Formula	Case	Method	Remark	net Ru deposition per ALD cycle at 300 °C [atoms/nm²]	net Ru deposition per ALD cycle at 400 °C [atoms/nm²]
thermal atomic layer deposition of Ru on Ru(10-15) from Ru(Me-amd)2(CO)2 and H2O, with the metal precursor dosed first	doses: 10 Pa for 2 s then 100 Pa for 10 s, with 5 s purges, Me-amd: N,N'-dimethylacetamidinate	a mean-field microkinetic model on optB88-vdW//rev-vdW-DF2 (worse than guessing on published processes)	this model missed its lab check; every site acts as a step edge in the model; the precursor already loosens a ligand as it lands; the model has no sink for the precursor's carbon, so any that stays limits growth; self-limited growth; growth that counts as self-limited may still rise with the dose	25	20